{"formula": "TiO2-II", "sg": "Pbcn", "case": "Co substituting for Ti, 25% Co", "xc": "r²SCAN+rVV10", "remark": "doubtful: the run may have ended in a false, metastable or unconverged electronic or spin state", "cell spin magnetic moment [Bohr magnetons]": 5, "maximum local spin moment [Bohr magnetons]": 3.166}
{"formula": "ordered Ba4AuPTe0.5Se0.5S", "sg": "Pm", "xc": "HSE", "formation energy referenced to the Pm phases of Ba4AuPSeS and Ba4AuPTeS [meV per atom]": -12.85}
{"formula": "Ni6HfGe4", "sg": "P-6m2", "case": "neutral Ni monovacancy (V_Ni) (11-fold site), 33-site supercell", "xc": "HSE", "DOS near EF (about ±0.4 eV) [states/eV per atom]": 0.359}
{"formula": "Pt2Ni2Cu2Al9", "sg": "P-3m1", "case": "Zn replacing Al (Zn_Al) (next to 6 Ni), substituted fraction x = 1/27", "xc": "optB88-vdW", "remark": "doubtful: it includes the strain energy of another functional's geometry", "substitution energy E_sub [eV]": 0.76}
{"formula": "Sn2PtS5Se", "case": "two-dimensional crystal", "xc": "HSE", "calculated largest Eg near the Fermi energy [eV]": 2.397, "calculated energy gap between occupied and unoccupied states [eV]": 2.397}
{"formula": "WV2IrO8", "sg": "Imm2", "case": "neutral O vacancy (site 4 of 4), 36-atom cell, from the pure elements", "xc": "HSE", "remark": "doubtful: it includes the strain energy of another functional's geometry", "formation energy E_f [eV]": 4.32}
{"formula": "Cs2CdGeTe4", "sg": "I-42m", "case": "(100) slab, 18.0-Å-thick slab", "xc": "GGA-PBEsol", "surface energy per unit area [J m⁻²]": 0.18}
{"formula": "LaRu2GeSi", "sg": "I4mm", "case": "(100) slab, 8.5-Å-thick slab", "xc": "optPBE-vdW", "remark": "doubtful: it includes the strain energy of another functional's geometry", "surface energy per unit area [J m⁻²]": 1.90}
{"formula": "Zr2Ta3WC6", "sg": "P-3m1", "xc": "BEEF-vdW", "DOS near EF (about ±0.4 eV) [states/eV per atom]": 0.319}
{"formula": "Ti6Ir7Al16", "sg": "Fm-3m", "case": "Ta replacing Ti (Ta_Ti), substituted fraction x = 1/6", "xc": "mBEEF", "DOS near EF (about ±0.4 eV) [states/eV per atom]": 0.427}
{"formula": "Al5P3As2", "sg": "Cm", "case": "(010) surface, 5.9 Å film", "xc": "r²SCAN", "surface energy per unit area [J m⁻²]": 1.02}
{"formula": "hexagonal MnCoGe", "case": "Zn replacing Mn (Zn_Mn), substituted fraction x = 1/12", "xc": "GGA-PBEsol", "substitution energy E_sub [eV]": 0.53}